DFT results

r2SCAN on r2SCAN+rVV10 geometries predicts that a (100) slab in vacuum with 6 cation layers cleaved from bulk θ-Al₂O₃ (space group C2/m) (indexed with a = 11.8 Å, b = 2.9 Å, c = 5.6 Å, (2×1) slab, each surface with 5 adsorbed H₂O per 33 Å²) (remark: not checked against measurements; some molecules are loosely bound and turn easily; sensitive to the arrangement of H) has a magnitude of the difference between its faces' vacuum levels of 0.03 eV.
r2SCAN-D4//ωB97X-D3(BJ) gives the gas-phase dissociative ionization e⁻ + InCl(OiPr) → In(OiPr)⁺ + Cl + 2 e⁻ (remark: not checked against measurements) a thermochemical threshold energy at 0 K of 10.39 eV.
ωB97M-V//ωB97X-D3(BJ) predicts that gaseous RhClBr (name: bromochlororhodium) (remark: not checked against measurements; a ground state's spin is unsure) has an adiabatic ionization energy of 9.96 eV.
HSE06 ΔSCF on r2SCAN+rVV10 geometries gives an Al atom (bonded to 2 C and Cl, and to N of the surface) of intact adsorbed AlMe2Cl on AlN(0001) with NH₂ (θ = 3/4) and NH₃ (θ = 1/4) coadsorbed on separate top-layer Al atoms (coverage 1.00 × 10¹⁴ cm⁻²) (remark: its lab check passed, but had no case like this; the slab has an unscreened polarization field; the slab's own field lowers the top's lines by roughly 0.55 eV against the substrate's) a core-level Al 2p3/2 binding-energy shift (relative to the substrate's own line) of -0.33 eV.
DFT-PBEsol gives Pca2_1 HfO₂:Ta with 12.5% Ta and 3.12% charge-compensating vacancies, both on the cation sublattice (unstressed, disorder represented by a single Hf₂₇Ta₄O₆₄ quasirandom cell) (remark: not checked against measurements) a lattice constant a of 5.213 Å, a lattice constant b of 4.994 Å and a lattice constant c of 5.033 Å.
r2SCAN with half a core hole gives an O atom (neighbours Ga at 1.82 Å (which has 5 O), In at 2.11 Å (6 O), In at 2.16 Å (5 O)) in non-crystalline In–Ga–Zn oxide with [In]:[Ga]:[Zn] = 1:2:1 (pristine structure from quench run 1, 1 eV line broadening, absolute energy scale set by the measured peak of ZnO) (remark: not checked against measurements; a learned potential made the glass) a peak cross-section of the O K-edge absorption (1st of 4 peaks) of 0.78 Mb, a peak cross-section of the O K-edge absorption (2nd of 4 peaks) of 1.05 Mb, a peak cross-section of the O K-edge absorption (3rd of 4 peaks) of 0.62 Mb and a peak cross-section of the O K-edge absorption (4th of 4 peaks) of 0.55 Mb.
r2SCAN+rVV10 gives the reaction H2(g) → H* + H* (dissociative adsorption; H goes to the Ga adatom and H to the Ga rest atom) at an adatom and the nearest rest atom (bare Ga and bare Ga) on Ga-adatom-stabilized clean GaN(0001)-(2×2) surface (1.05 nm² surface cell) a H-Ga distance at the transition state (a bond that the reaction forms, shorter of two) of 1.71 Å, a H-Ga distance at the transition state (a bond that the reaction forms, longer of two) of 2.01 Å, a H-H distance at the transition state (a bond that the reaction breaks) of 1.04 Å and a lower bound on the transition state's imaginary frequency of 656 cm-1.
RPBE-D3//r2SCAN+rVV10 predicts that AlCl3 adsorbed on Si0.5Ge0.5(100), with OH on each dimer's Si and H on its Ge, on alternate sides of the row (coverage 0.82 per nm², intact) (remark: not checked against measurements; one random arrangement of the alloy) has an adsorption energy (against half a free Al2Cl6 molecule) of -1.05 eV.
rev-vdW-DF2 predicts that the band of the antisymmetric Mo-Cl stretch of Cl bonded to Mo (one mode per cell) at the reacting site after the step O-MoCl4* + NH3 → O-MoCl3(NH2)* + HCl (earlier: MoCl5 binds at O-H and loses Cl as HCl) on α-cristobalite SiO₂(101) slab bearing 4.9 single silanols (≡Si-OH) per square nanometer of surface (cell area 1.6 nm²) (remark: the product may have lower forms) has a mean length of the stretching bonds of 2.280 Å.
LAK on r2SCAN geometries gives a Ga atom (neighbours O at 1.80, 1.86 and 1.88 Å; H at 1.65 Å; nearest metal Zn at 2.99 Å; 1.65 Å from the defect) at an O vacancy holding one H (charge +1; as H on metal; the missing O was bonded to 2 Ga and 1 Zn; nearest metals Ga at 1.7 Å, Ga at 1.8 Å, Zn at 3.4 Å, Ga at 3.9 Å and In at 3.9 Å) in InGaZnO₄ in a low-density amorphous state at 5.24 g/cm³ (remark: such values missed their lab check; a learned potential made the glass) a quadrupole coupling C_Q of ⁷¹Ga of 13.8 MHz and a field-gradient asymmetry η of 0.73.
DFT-r2SCAN predicts that Al3Sc (Pm-3m) (remark: not checked against measurements) has a bulk ballistic conductance per area at 300 K (along [111]) of 0.546 ×10¹⁵ S/m².
DFT-r2SCAN gives an O atom (bonded to 3 Ga; 2.74 Å from the defect) at interstitial H (charge -1; as H on metal; nearest metals Ga at 1.6 Å, Ga at 1.9 Å, Ga at 2.8 Å, Ga at 2.9 Å and Ga at 2.9 Å) in amorphous Ga2O3 (remark: not checked against measurements; a learned potential made the glass; usually not the lowest form at this charge; without the cell's charged background, about 0.2 eV higher per unit of positive charge; with the core hole its sign may differ) an initial-state O 1s binding-energy shift (relative to its element's mean in the defect-free film) of -0.19 eV and an initial-state O 1s binding-energy shift (relative to the same atom without the defect) of -0.05 eV.
CCSD(T)//ωB97X-D3(BJ) predicts that the gas-phase dissociative ionization e⁻ + SO2 → SO⁺ + O + 2 e⁻ (remark: not checked against measurements) has a thermochemical threshold energy at 0 K of 15.77 eV.
DFT-r2SCAN gives substitutional N at the O site in a-InGaZnO with In:Ga:Zn = 5:1:3 (O site, d(Zn–O) = 1.91, 1.99 Å and d(In–O) = 2.25 Å in the defect-free cell) (remark: a learned potential made the glass; not checked against measurements, and a related check on crystals missed; one site in one model) a transition level above valence band (+1/-1) of 0.56 eV.
rev-vdW-DF2 gives Ni_4/m-HfO₂(-111) (clean surface) (minimum-energy configuration found, non-reacted with the surface) (remark: the same calculation in r2SCAN+rVV10 missed its lab check; the program warned about an electronic state) a binding energy per atom against free atoms (positive if bound) of 3.30 eV.
transition-state theory on HSE06-D3(BJ)//r2SCAN+rVV10 gives the reaction SiHCl* → Si* + HCl(g) (elimination from an adsorbed fragment; the group's Cl leaves with one of its own H atoms) bridging the two atoms of one dimer (Si and Si) on otherwise H-saturated Si(001)(2×1) (2.36 nm² surface cell) (remark: not checked against measurements) a log10 of the rate constant of crossing the barrier in s⁻¹ (400 °C) of -5.2, a log10 of the rate constant of crossing the barrier in s⁻¹ (600 °C) of -0.8, a log10 of the rate constant of crossing the barrier in s⁻¹ (800 °C) of 2.0 and a log10 of the rate constant of crossing the barrier in s⁻¹ (1000 °C) of 3.9.